According to r2SCAN, Al incorporated on the Si sublattice where C54-type TiSi₂(001) coherently joins O-terminated low-quartz SiO₂(0001) (substituting for Si 1.3 Å from the interface plane, one solute atom per 0.59 nm², matched at 1:1 surface cells, rotated by 0.1°, SiO2 strained by -2.9% and -3.4%, with a the shortest axis and c the longest) (remark: not checked against measurements; an idealized interface, with no sites tried inside the SiO2) has a ΔE_seg from a substitutional site in bulk TiSi₂ (negative = attractive) of -0.25 eV.